Task: estimate the r²SCAN+rVV10 result for triclinic Tl4PdP2S8 (P-1).
Answer: average Bader volume of Tl 29.5 Å^3, average Bader volume of Pd 17.6 Å^3, average Bader volume of P 10.1 Å^3 and average Bader volume of S 26.9 Å^3

Task: estimate the r2SCAN result for orthorhombic YPd7Zn5 (Imm2).
Answer: average Bader volume of Y 14.8 Å^3, average Bader volume of Pd 17.8 Å^3 and average Bader volume of Zn 11.9 Å^3

Q: What does r2SCAN give for tetragonal Ni14GeAs (P4/mmm)?
A: The average Bader volume of Ni is 10.5 Å^3, the average Bader volume of Ge is 12.5 Å^3 and the average Bader volume of As is 13.8 Å^3.

Task: estimate the r2SCAN result for monoclinic Mg3Ag2Au4 (C2/c).
Answer: average Bader volume of Mg 5.8 Å^3, average Bader volume of Ag 20.9 Å^3 and average Bader volume of Au 24.7 Å^3

Task: estimate the r2SCAN result for Zr2In (C2/m).
Answer: average Bader volume of Zr 20.2 Å^3 and average Bader volume of In 27.0 Å^3

Task: estimate the r2SCAN result for orthorhombic BaYScO4 (Pnma).
Answer: average Bader volume of Ba 23.4 Å^3, average Bader volume of Y 12.4 Å^3, average Bader volume of Sc 8.5 Å^3 and average Bader volume of O 14.5 Å^3

Q: What does r²SCAN+rVV10 give for monoclinic K3Np2PuS6 (C2/m)?
A: The average Bader volume of K is 20.9 Å^3, the average Bader volume of Np is 21.2 Å^3, the average Bader volume of Pu is 21.0 Å^3 and the average Bader volume of S is 32.7 Å^3.

Task: estimate the r2SCAN result for SrRu3O9 (P21/m).
Answer: average Bader volume of Sr 15.5 Å^3, average Bader volume of Ru 9.8 Å^3 and average Bader volume of O 12.6 Å^3

Q: What does r²SCAN+rVV10 give for Ti(SO4)2·2H2O (P21/c)?
A: The average Bader volume of Ti is 6.8 Å^3, the average Bader volume of H is 1.4 Å^3, the average Bader volume of S is 3.5 Å^3 and the average Bader volume of O is 15.6 Å^3.

Task: estimate the r2SCAN result for trigonal CsTlW2O8 (P-3m1).
Answer: average Bader volume of Cs 36.3 Å^3, average Bader volume of Tl 15.1 Å^3, average Bader volume of W 12.3 Å^3 and average Bader volume of O 19.3 Å^3

Task: estimate the r2SCAN result for tetragonal Fe2VAl (P4/mmm).
Answer: average Bader volume of Fe 15.6 Å^3, average Bader volume of V 9.0 Å^3 and average Bader volume of Al 5.5 Å^3

Q: What does r2SCAN give for Sr2CuZn3 (Fmmm)?
A: The average Bader volume of Sr is 20.8 Å^3, the average Bader volume of Cu is 25.5 Å^3 and the average Bader volume of Zn is 26.6 Å^3.